Compound, Space group, System, Functional, Result
Zr2AgZn, P4/mmm, -, HSE12s, volume per atom 19.4 Å^3/atom
CaPdTe, P-6m2, in the unit cell of SrPdTe, rev-vdW-DF2, "near-Fermi-level density of states (DOS, window half-width ≈ 0.2 eV) 0.239 states/eV per atom; average band velocity magnitude at E_F 4.021 10⁵ m/s"